compound	functional	shortest W-W distance [Å]
Σ25 (710)[001] symmetric tilt grain boundary in bcc W	r2SCAN	2.58